Within r2SCAN, orthorhombic Ga13Tb4 [No. 65] is found to have a formation energy of -0.51 eV/atom. Within the study of a defect (r2SCAN, along one configuration coordinate), an As_Se center in hexagonal Pb3LiSiSe4Br3 [No. 173] is found to have a defect Huang-Rhys factor S of 16.7. Within r2SCAN+rVV10, K4NaIn2SbTe4S4 [P-42m] is found to have an average volume per atom of 30.7 Å^3/atom. A neutral Mg vacancy in KMgBi [P4/nmm] (Mg-rich) was studied in r2SCAN, where its formation energy E_f equals 2.47 eV. Within r2SCAN, a H_i center in hexagonal Ni5Ca [No. 191] is found to have a single-atom hydrogen binding energy in the host of 0.17 eV, a change in cell volume induced by one extra hydrogen atom of 2.8 Å3, a change in total cell magnetisation on addition of one hydrogen atom of -0.64 μ_B and a decrease in total magnetic moment on adding one H atom of 0.64 μ_B. The (331) facet of cubic PtReHf2 [No. 225] was studied in r2SCAN, where its surface energy γ equals 2.22 J/m². Within an optimally tuned hybrid (PBE-based, with a spin-orbit correction), monoclinic HgF2·H2O [No. 11] is found to have a min. direct gap minus Eg (optimally tuned hybrid DFT) of 0.24 eV. rhombohedral scandium carbodiimide [No. 167] was studied in r2SCAN, where its volumetric mass density equals 2.35 g/cm3, its signed distance to the hull of all other phases (positive above) equals -67 meV/atom and its cohesion energy equals 6.28 eV/atom. Ra5Hf12N18 [P-31m] was studied in r2SCAN, where its formation energy equals -1.57 eV/atom. tetragonal ordered Fe5Ga0.5Al2.5 [No. 97] was studied in r2SCAN, where its elongation of the equilibrium crystal habit equals 1, its flatness of the Wulff construction equals 1.03, its area-weighted mean surface energy from the Wulff construction equals 1.80 J/m², its 5 nm particle formation energy equals 0.091 eV/atom and its Wadell sphericity of the Wulff polyhedron equals 0.97. The (0001) facet of trigonal ZnGe2Te [No. 164] was studied in r2SCAN, where its surface energy γ equals 0.07 J/m². LiNH2 [P-421m] was studied in vdW-DF3-opt2, where its magnetization M equals 0.00 μB/atom. Within r2SCAN, the (110) facet of tetragonal vanadium diboride [No. 141] is found to have a surface energy γ of 2.27 J/m². monoclinic K3SiPo3 [No. 15] was studied in r2SCAN+rVV10, where its calculated band gap Eg equals 1.55 eV. cubic GaNi2O4 [No. 227] was studied in r2SCAN, where its maximum local magnetic moment equals 1.33 μ_B, its volume magnetization μ0M equals 0.51 T, its absolute DOS spin polarization at EF equals 100 % and its magnetic energy difference ΔE = E_other − EFM (lowest-energy other order) equals 8 meV per magnetic atom. NbPo2 [C2/m] was studied in r2SCAN+rVV10, where its elongation of the equilibrium crystal habit equals 1.07, its flatness of the Wulff construction equals 2.39, its proportion of the equilibrium particle surface occupied by the dominant facet type equals 47 %, its area-weighted mean surface energy from the Wulff construction equals 0.40 J/m², its 5 nm particle formation energy equals -0.143 eV/atom and its Wadell sphericity of the Wulff polyhedron equals 0.80.